Calculated properties

Task: estimate the HSE06 (partly with r2SCAN force constants) + T-matrix and Boltzmann transport result for Si on Hf's site in monoclinic HfO2 (space group P21/c) (neutral, Si relaxed off the site, 1e20 defects/cm³) (remark: the same calculation in r2SCAN missed its lab check; the host's anharmonic force constants fit less well than usual).
Answer: average mass-only phonon-defect scattering rate at 1.5 THz 0.70 ns⁻¹, average mass-only phonon-defect scattering rate at 2 THz 2.1 ns⁻¹, average mass-only phonon-defect scattering rate at 3 THz 12 ns⁻¹, average mass-only phonon-defect scattering rate at 4 THz 37 ns⁻¹, average mass-only phonon-defect scattering rate at 6 THz 51 ns⁻¹ and average mass-only phonon-defect scattering rate at 8 THz 20 ns⁻¹

Q: What does ωB97M-V/SMD//B3LYP-D4 give for the first intermediate in the aqueous cleavage of the Ge-O bond of Ge(OH)2F-OGe(OH)3 (a cluster model of GeO2) by H2O2 (keeping its O-O bond) (3 further explicit waters, etchant at 1 mol/L, associative path; at this point: adduct)?
A: The Wiberg bond index (WBI) for the Ge-O bond to the departing group is 0.68, the IAO-derived charge of the germanium center is 1.76 e and the IAO partial charge of the leaving oxygen atom is -0.94 e.

Q: What does rev-vdW-DF2 give for adsorbed SiH on the Co/Si-terminated (110) surface of CoSi2 (1.21 nm² surface supercell)?
A: The electron work function at a surface coverage of 7.4 nm⁻² is 4.63 eV, the mean Bader partial charge summed over each adsorbate, at 7.4 adsorbates per square nanometer is 0.09 e, the electron work function at a surface coverage of 9.9 nm⁻² is 4.52 eV, the mean Bader partial charge summed over each adsorbate, at 9.9 adsorbates per square nanometer is 0.12 e, the electron work function at a surface coverage of 10.7 nm⁻² is 4.51 eV and the mean Bader partial charge summed over each adsorbate, at 10.7 adsorbates per square nanometer is 0.09 e.

Task: estimate the r2SCAN+rVV10 result for the reaction Hf-N + NH3 → Hf-NH2 + H-N of one molecule with one Hf-N bond in amorphous-phase Hf2Si2O5N2 (at one 2.01 Å bond picked for a low transition state and for a low product, with the attacked Hf bonded to 4 O and 2 N, and the leaving N to 2 Si and 1 Hf at angles of 121° and 138° to the bond) (remark: a learned potential made the glass; other bonds change too; rough, as the saddle's unstable mode wasn't resolved; the attacked bond doesn't fully break; a higher saddle may lie on the way).
Answer: zero-point energy correction to the transition-state energy relative to the free gas and the empty glass 0.05 eV

Q: What does ωB97X-D3(BJ) give for gaseous C6H6 (name: benzene)?
A: The Hirshfeld group charge of each CH is 0.00 e.

Task: estimate the HSE06 on r2SCAN geometries result for an O atom (bonded to 3 In and 1 Ga at 1.86 to 2.31 Å) in a-InGaZnO4 (cooling rate 3 K/ps) (pristine structure from quench run 1) (remark: such values missed their lab check; a learned potential made the glass).
Answer: oxygen-17 quadrupolar coupling C_Q -1.97 MHz

Q: What does r2SCAN give for an Ti atom dissolved interstitially in amorphous Ti35Al15N50 (geometry-optimized from the largest cavities, site average) (remark: not checked against measurements; a learned potential made the glass; the glass settled further at some sites)?
A: The solution energy referenced to bulk Ti is -1.12 eV.

Q: What does transition-state theory on RPBE//r2SCAN+rVV10 give for the reaction H* + H* → H2(g) (recombinative desorption) at neighbouring atoms of two dimers in one row (Si-H and Si-H) on H-terminated Si(001)-(2×1) with one As atom in the nearest equivalent surface site not bonded to the reaction site (H-free As, 2.36 nm² cell) (remark: r2SCAN+rVV10 missed its lab check on barriers)?
A: The lg(k/s⁻¹) at 400 °C is -1.6, the lg(k/s⁻¹) at 600 °C is 2.0, the lg(k/s⁻¹) at 800 °C is 4.3 and the lg(k/s⁻¹) at 1000 °C is 5.8.

Q: What does r2SCAN give for an O atom (bonded to 3 Ga; 2.86 Å from the defect) at an O vacancy holding two H (charge +2; as one H on metal and a hydroxyl; the missing O was bonded to 3 Ga; nearest metals Ga at 2.0 Å, Ga at 2.2 Å, Ga at 2.6 Å, Ga at 3.2 Å and Ga at 3.4 Å) in amorphous In-Ga-O with In:Ga = 1:5 (remark: such values missed their lab check; a learned potential made the glass)?
A: The oxygen-17 quadrupolar coupling C_Q is 4.19 MHz and the EFG tensor asymmetry is 0.78.

Task: estimate the r2SCAN with HSE06 band edges result for Cr replacing Hf (Cr_{Hf}) in HfZrO4 (space group P-1) (ordered alloy) (remark: less sure for a partly filled d or f shell; the host's gap may be too narrow; this method missed its lab check).
Answer: (+2/+1) charge transition level above the VBM 0.92 eV, (+2/+1) charge transition level below the CBM 4.46 eV, (+1/0) charge transition level above the VBM 1.24 eV, (+1/0) charge transition level below the CBM 4.13 eV, (0/-1) charge transition level above the VBM 1.87 eV and (0/-1) charge transition level below the CBM 3.51 eV

Task: estimate the optB88-vdW//rev-vdW-DF2 result for the reaction CHCC(CH)CHC* → CHCCHC* + CHC* on Ru(10-15) (remark: not checked against measurements).
Answer: ΔE of reaction with adsorbates at infinite separation -0.90 eV

Task: estimate the harmonic transition-state theory on rev-vdW-DF2 result for the reaction O2* → 2 O* on Al-terminated RuAl(100) precovered with 16.7 O per nm² (1.07 nm² cell) (remark: this method missed its lab check on clean surfaces' barriers; the surface itself rearranges; the layer rearranges into a lower form than its reference; it may split as it lands; the layer has a lower arrangement that the search missed; the barrier may be too high, as the path starts above the reactants' lowest state; counts from the reactant's rearranged layer; the top may be too high, as its layer is in a higher form than the reactant's; no saddle was found on the path).
Answer: lg(k_fwd/s⁻¹) at 200 °C 10.5, lg(k_fwd/s⁻¹) at 300 °C 11.0 and lg(k_fwd/s⁻¹) at 400 °C 11.4